Simulation summary

CO adsorbed on Si(111)-(1×1)-F with monolayer F termination of the top Si atoms (adsorbed without dissociation, 0.87/nm²) was studied in ωB97M-V//r2SCAN+rVV10 (remark: not checked against measurements; an idealized termination), where its binding energy to the surface (negative if bound) equals -0.08 eV.
A cobalt-on-hafnium substitution (CoHf) in zircon-type HfSiO$_{4}$ (net magnetization 3 μB (q = -2), 2 μB (q = -3)) was studied in r2SCAN meta-GGA (remark: from an extrapolated curve; such values missed their lab check), where its lattice relaxation energy in charge state -3, starting from the relaxed structure of charge state -2 equals 0.81 eV and its Huang–Rhys factor in charge state -3, starting from the geometry of charge state -2 equals 24.
Within HISS, an As dangling bond with two Ga and one Al back bonds near the interface between Al$_{2}$O$_{3}$ and As-terminated GaAs(001) (1.0 Å into the GaAs from interface 2, the lower As-terminated (001) face of GaAs against Al2O3, total charge 0, reaction: As-H + H′2 → As-H′ + HH′) (remark: one path at one site in one model; more than one step, with one saddle converged; not checked against measurements) is found to have a forward activation energy of 1.59 eV and a reverse reaction barrier of 1.78 eV.
the reaction Ru(cymene)(tmm)* → Ru(cyclo[C(C(CH3)2)CHCHC(CH3)CHCH])(tmm)* + H* on Ru(0001) precovered with 7.5 O per nm² (1.59 nm² cell, cymene: p-cymene, tmm: trimethylenemethane) was studied in harmonic transition-state theory on r2SCAN+rVV10//rev-vdW-DF2 (remark: the same calculation in rev-vdW-DF2 missed its lab check on clean surfaces' barriers; the barrier may be too high, as the path starts above the reactants' lowest state; any barrier to entering the layer is left out; may be too fast, as any rise to the separated fragments isn't counted), where its log10 of the reactive uptake coefficient at 300 °C, excluding site blocking by the layer equals 0.0.
Within r2SCAN+rVV10, La,Gd-codoped polar orthorhombic (Pca2_1) Hf$_{0.5}$Zr$_{0.5}$O$_{2}$ with La on 3.12% and Gd on 3.12% of the cation sites and compensating vacancies on 1.56% of the O sites (fully relaxed, one Hf$_{15}$Zr$_{15}$LaGdO$_{63}$ SQS, uniform switching through the tetragonal P4_2/nmc structure) (remark: 4f levels left out) is found to have a V‡ per cation site of 34.07 Å3 and a calculated energy gap (at the transition state) of 4.04 eV.
Within HSE06 on r2SCAN geometries, an O atom (bonded to 2 In and 1 Ga; to 1 In and 2 Ga without the defect; 3.86 Å from the defect) at interstitial H (charge -1; as a hydroxyl; nearest metals Ga at 2.6 Å, In at 2.6 Å, In at 2.6 Å, Ga at 3.1 Å and In at 3.2 Å) in amorphous indium-gallium oxide (1:1 In:Ga) (remark: such values missed their lab check; a learned potential made the glass; it may ionize in a larger cell; metals trap two of the electrons, and in HSE06 such forms are almost never as stable as charge +1; includes a lasting rearrangement of the glass) is found to have a ¹⁷O C_Q of 5.87 MHz.
Within r2SCAN on r2SCAN+rVV10 geometries, a surface O atom (bonded to 2 H and Al; donating 2 H bonds to O; 0.3 Å below the adsorbate-free surface's top heavy atom) beside intact adsorbed acetylacetone (enol) on hydroxylated (0001)-oriented α-Al$_{2}$O$_{3}$ slab with 5.1 singly coordinated and 5.1 bridging OH groups per nm² (adsorbate coverage of 0.73 per nm²) (remark: a bond of the surface opens) is found to have an O Bader charge (ground state) of -1.36 e and an O Bader charge (core-hole state, incl. hole charge) of -0.89 e.
An ordered monolayer of the amine C6H7N (R-NH2 → RNH2*, R = phenyl) on bare (100) surface of MgO (surface density 3.79 molecules per nm², 2 in each cell) was studied in r2SCAN+rVV10 on rev-vdW-DF2 geometries (remark: this kind of calculation missed its lab check; such changes were mostly too negative), where its ΔΦ (vacuum level shift, no band bending) equals -0.54 eV.
Within DD-r2SCAN, a strontium-on-aluminum substitution (SrAl) in wurtzite AlN in No. 186 (total magnetization (μB): 3 for q = +2, 2 for q = +1, metastable minimum for q = +1) (remark: the spin is unsure; such values missed their lab check) is found to have a spectral width of the emission at T = 0 K (e⁻ capture, initial q = +2) of 0.47 eV.
Within r2SCAN-D4/SMD//B3LYP-D4, the aqueous cleavage of the Si-Si bond of SiH2(NH2)-SiH3 (a cluster model of silicon-rich nitride) by HF (3 further explicit waters, etchant at 1 mol/L, associative path) (remark: this method missed its lab check; probably overstates the barrier, as another protonated group would leave first) is found to have a Gibbs free energy of activation ΔG‡ at 25 °C for the greatest climb from the reactants or any previously reached minimum of 81.3 kJ/mol and a log10(k$_{Eyring}$/s⁻¹) per bond at 25 °C with 1 mol/L etchant of -1.5.
Within HSE06 on r2SCAN geometries, GaN in No. 216 ((111)[11-2] shear loading, all other σ$_{ij}$ = 0) (remark: on a coarse k-mesh that may miss the band edges) is found to have a bandgap at the r2SCAN peak stress of 1.93 eV.
Within ωB97M-V//ωB97X-D3(BJ), the protonolysis reaction HfI$_{4}$ + (CH$_{3}$)$_{3}$CNH$_{2}$ → Hf((CH$_{3}$)$_{3}$CNH)I3 + HI in the gas phase (remark: this method missed its lab check on activation energies) is found to have an enthalpy of activation at 298 K (singlet pathway, from separated reactants) of 48.3 kJ/mol.